Simulation summary

Compound	System	Method	Remark	Binding energy (positive if bound) relative to 2 separate atoms of interstitial F 6.0 Å into the orthorhombic Hf0.5Zr0.5O2 (Fermi level at mid-gap of orthorhombic Hf0.5Zr0.5O2) [eV]
V_O–2F complex near the o-Hf0.5Zr0.5O2(100)/a-Al2O3 interface	0.0 Å into the a-Al2O3 from interface 1	r2SCAN	one site in one model; a lower structure may be missing; not checked against measurements	4.14